Calculated properties

Ga$_{4}$NP$_{2}$As (space group R3m, #160) was studied in PBE, where its volume equals 19.2 Å³ per atom.

Pd$_{4}$InGa (space group P$\bar{6}$m2, #187) was studied in PBE, where its density of states within about 0.2 eV of the Fermi level equals 0.292 states/eV per atom.

As measured, BiFeO3 (R3c) has a = 5.57, c = 13.9 Å (rhombohedrally distorted perovskite, 298 K, hexagonal axes) and a density of 8.4 g/cm³. Within PBE, rhombohedral BFO is found to have a lattice constant a of 5.619 Å, a lattice constant c of 14.01 Å, a density of 8.134 g/cm³, a mean distance to the nearest neighbour of 2.026 Å, a shortest distance from Fe to its first shell of neighbours of 1.955 Å and a longest distance from Fe to its first shell of neighbours of 2.167 Å.

Within r²SCAN, YSc2Ga2N5 (space group Imm2) (+0.8% uniaxial strain along [001]) is found to have a volume of 11.5 Å³ per atom.

Ni$_{2}$OS (space group P$\bar{6}$m2, #187) (P = 10 GPa) was studied in PBEsol, where its lattice constant a equals 3.051 Å, its lattice constant c equals 5.008 Å, its density equals 6.803 g/cm³ and its mean distance to the nearest neighbour equals 2.151 Å.

Within PBE, Ba$_{2}$Cu$_{2}$PSb (space group P$\bar{6}$m2, #187) (+3% (0001) biaxial strain) (remark: doubtful) is found to have a density of states within about 0.2 eV of the Fermi level of 0.137 states/eV per atom.

Mo$_{3}$Al (space group Immm, #71) ([010], [001] shear strain component = +4.5%) was studied in WC, where its density of states within about 0.2 eV of the Fermi level equals 0.753 states/eV per atom, its mean Fermi velocity equals 3.767 10⁵ m/s, its energy relative to the unstrained cell equals 6.989 meV/atom and its shear stress equals 3.242 GPa.

Within PBE, Mg4Ge2SnSiN8 (space group P1) is found to have a longest distance from N to its first shell of neighbours of 2.177 Å.

Within LDA, Ag2ZnSiS4 (space group P-3m1) is found to have a density of states within about 0.2 eV of the Fermi level of 0.387 states/eV per atom.

Measurements on AlP (F-43m) find a Vickers hardness of 9.4 GPa (zincblende) and a Debye temperature of 687 K (300 K). B3 aluminium phosphide was studied in r²SCAN, where its Poisson's ratio (Hill average) equals 0.260, its Vickers hardness (empirical estimate) equals 7.854 GPa, its longitudinal speed of sound in a polycrystal equals 8.260 km/s, its transverse speed of sound in a polycrystal equals 4.706 km/s and its elastic Debye temperature equals 569.1 K.

Within AM05, NbWO$_{4}$ (space group Cmmm, #65) (+1.6% biaxial strain in (001), no Poisson relaxation) is found to have an energy relative to the unstrained cell of 12.12 meV/atom and a mean in-plane stress, positive in tension of 10.23 GPa.

Ge3Sn3N8 (space group R-3m) was studied in PBEsol, where its mean electron mass equals 0.14 electron masses.

Within LDA, AlB2As3 (space group P3m1) (+1.6% biaxial strain in the (0001) plane, other dimensions held) is found to have a density of states within about 0.4 eV of the Fermi level of 0.209 states/eV per atom, an energy relative to the unstrained cell of 7.843 meV/atom and a mean in-plane stress, positive in tension of 4.525 GPa.

Within vdW-DF, La$_{2}$YTi$_{3}$O$_{9}$ (space group P$\bar{3}$m1, #164) (P = 8 GPa) is found to have a density of states within about 0.4 eV of the Fermi level of 0.411 states/eV per atom.

SiGe (space group Imm2, #44) was studied in PET-OMAD-S (machine-learned potential), where its volume equals 21.2 Å³ per atom.

Within PBE, Co$_{3}$CuBi$_{8}$ (space group R$\bar{3}$, #148) is found to have a largest spin moment on one atom of 0.000 μB.

Within PET-OMat-S+D3(BJ) (machine-learned potential), YGaN2 (space group I41/amd) is found to have an energy of formation of -0.97 eV per atom.

Within SCAN, TiNb$_{2}$Si$_{6}$ (space group C222, #21) is found to have a density of states within about 0.2 eV of the Fermi level of 0.238 states/eV per atom.

Ba$_{2}$SrTi$_{3}$O$_{9}$ (space group P4mm, #99) (+2.4% biaxial strain in (001), no Poisson relaxation) was studied in PET-OMAD-S (machine-learned potential), where its energy relative to the unstrained cell equals 16.65 meV/atom and its mean in-plane stress, positive in tension equals 8.415 GPa.

Within PBEsol, Ce$_{2}$YScO$_{6}$ (space group P3m1, #156) (P = 6 GPa) is found to have a net moment of 0.20 μB per atom.

Within r²SCAN, NbSiO$_{4}$ (space group I4$_{1}$md, #109) (at the lattice parameters of SiGeO$_{4}$) (remark: doubtful: a missing or small moment may come from starting with too little spin, or none) is found to have a density of states within about 0.4 eV of the Fermi level of 0.331 states/eV per atom.

Experimentally, Ti3Ga (P63/mmc) has a = 5.76 Å (D0_19 (Ni3Sn type)). D019 Ti$_{3}$Ga (space group P6$_{3}$/mmc, #194) was studied in r²SCAN, where its density equals 5.475 g/cm³, its mean distance to the nearest neighbour equals 2.784 Å, its lattice constant a equals 5.687 Å, its lattice constant c equals 4.620 Å and its mean distance from the Ga site to its 12 nearest neighbours equals 2.828 Å.

Within LDA, CdZnSSe (space group P3m1, #156) (+3.6% [0001] uniaxial strain, lateral dimensions fixed) (remark: without LO-TO splitting) is found to have a top optical phonon of 261 cm⁻¹.

Within PBEsol, CsW$_{3}$O$_{9}$ (space group P6/mmm, #191) (P = 7.5 GPa) is found to have a theoretical band gap of 0.00 eV.

RbPdNiF$_{5}$ (space group Imma, #74) was studied in r²SCAN, where its net moment equals 0.00 μB per atom.

A 2D sheet of palladium ditelluride (+1% in-plane biaxial strain) was studied in MACE-MPA-0 (machine-learned potential), where its lowest optical phonon at the zone centre (negative if imaginary) equals 46.21 cm⁻¹.

Experimentally, La3Al (P63/mmc) has a band gap of 0 eV (a metal, no gap). Within r²SCAN, D019 La$_{3}$Al is found to have a theoretical band gap of 0.00 eV.

Co$_{2}$AgPd (space group P2/m, #10) (-0.5% [001] uniaxial strain) was studied in PBEsol, where its lattice constant a equals 4.573 Å, its lattice constant b equals 2.662 Å, its lattice constant c equals 4.581 Å, its density equals 10.47 g/cm³, its mean distance to the nearest neighbour equals 2.646 Å and its shortest distance from Ag to its first shell of neighbours equals 2.646 Å.

Within r²SCAN, Nb$_{3}$TaSi$_{8}$ (space group C222, #21) is found to have a volume of 14.6 Å³ per atom.

Ge$_{2}$S$_{3}$Se (space group P3m1, #156) was studied in rVV10, where its volume equals 21.0 Å³ per atom.

In experiments on SiC (phase not stated), the electron mass is 0.6 m_e. Within PBE, 8H-carborundum (space group P6$_{3}$mc, #186) is found to have a mean electron mass of 0.38 electron masses.

Within MACE-MPA-0 (machine-learned potential), Hg3ZnS2Se2 (space group P3m1) is found to have a volume of 27.1 Å³ per atom.